r2SCAN gives the C11b MoSi2 (112)[1-10] symmetric tilt GB with Zn on Si sites (2.44 solute atoms per nm²) a nearest-neighbor Zn-Si distance (shortest) of 2.24 Å, a nearest-neighbor Zn-Mo distance (shortest) of 2.54 Å, a Zn solute Bader net charge of -0.07 e and an expansion normal to the boundary relative to the clean boundary of 0.01 Å.